crystal; system; functional; remark; result
Ru_2 cluster on α-cristobalite SiO2(101) (4.9 Si-H/nm²); lowest-energy configuration found, surface reaction allowed; rev-vdW-DF2; "the same calculation in r2SCAN+rVV10 missed its lab check; it reacts with the surface, and a lower structure may well be missing"; "island binding energy per atom with respect to well-separated adatoms (> 0 if bound) 1.52 eV; energy per metal atom referenced to the bulk phase of the metal 3.36 eV; binding energy per atom relative to free atoms (positive = bound) 3.80 eV"
Si(111), with one H on each top Si atom; etch step (*Si)3SiCl + H2O(g) → (*Si)2SiCl(OH) + *SiH (H2O breaking the Si-Si back bond), 1.15 nm² cell; RPBE//r2SCAN+rVV10; r2SCAN+rVV10 missed its lab check on barriers; "E_a (from the adsorbed state) 2.31 eV; TS energy relative to isolated reactants 2.33 eV; reverse activation barrier 1.65 eV"
4 ML WSe2 film with an AbA-CaC-AbA-BcB stacking pattern; stacking notation starts at the bottom, capitals mark anions; rev-vdW-DF2 with spin-orbit coupling; not checked against measurements; "wavefunction weight on layer 1 from the bottom at the conduction band edge E_c 17 %; wavefunction weight on layer 2 from the bottom at the conduction band edge E_c 46 %; wavefunction weight on layer 3 from the bottom at the conduction band edge E_c 29 %; wavefunction weight on layer 4 from the bottom at the conduction band edge E_c 8 %"
pristine (100) surface of TiN; "MoCl5 adsorbed on a full inhibitor layer of pyrrole (bound by pyrrole → C4H4N* + ½ H2; 3.9 per nm²), surface cell area 1.78 nm²"; optB88-vdW//r2SCAN+rVV10; not checked against measurements; molecular E_ads, negative for exothermic adsorption -1.97 eV
Al2O3(0001) (α phase, fluorinated, bridging F: 15.3 nm⁻²); "surface F atom (bonded to Si of the adsorbate; 2.2 Å above the adsorbate-free surface's top heavy atom) beside reacted SiH2 (turned into FH2Si (with F from the slab, on Al)), adsorption density 0.73 nm⁻²"; HSE06 ΔSCF on r2SCAN+rVV10 geometries; "its lab check passed, but had no case like this; other products may be lower"; F 1s binding energy (referenced to the vacuum level of the adsorbate-free surface, calibrated to one measured line) 691.22 eV
breaking of the Si-C bond in a cluster model of SiC or SiCO, Si(OH)3-CH2SiH3, through acid hydrolysis with H3O⁺ in water; 6 additional explicit water molecules, 1 M etchant, direct pathway without adduct formation; LC-ωPBE-D3(BJ)/SMD//B3LYP-D4; "this method missed its lab check; probably too high, as the hydronium must stay beside the bond"; "free energy of the pre-reaction complex with respect to the isolated reactants at 25 °C 22.4 kJ mol⁻¹; free energy ΔG at 25 °C of the first activated complex, for transfer of H, taking the separated reactants as zero 156.6 kJ mol⁻¹; intermediate Gibbs free energy w.r.t. reactants at infinite separation (unbroken bond, 25 °C) 150.9 kJ mol⁻¹; Gibbs energy of the second transition state relative to the separated reactants (Si-O forms and Si-C breaks, 25 °C) 157.7 kJ/mol; product-complex free energy at 25 °C, referenced to the free reactants -40.4 kJ mol⁻¹"
a-InGaZnO4 cooled at a rate of 3 × 10¹² K/s; "Ga atom (bonded to 4 O; 3.87 Å from the defect) at interstitial H (charge -1; as a hydroxyl; nearest metals Zn at 2.3 Å, Ga at 2.3 Å, In at 2.5 Å, Ga at 2.8 Å and In at 2.8 Å)"; r²SCAN; "such values missed their lab check; a learned potential made the glass; it may ionize in a larger cell; metals trap two of the electrons, and in HSE06 such forms are almost never as stable as charge +1; the sign means little, as η is near 1"; "quadrupole interaction constant C_Q of the ⁷¹Ga nucleus 9.2 MHz; quadrupole asymmetry parameter η 0.92"
wurtzite AlN with B on 6.25% of the cation sites; stress-free, one quasi-random Al45B3N48 cell; r2SCAN+rVV10; this method missed its lab check; "optical dielectric constant normal to the c-axis 4.25; electronic contribution-only relative permittivity ε_∞,33, 3 ∥ c 4.44"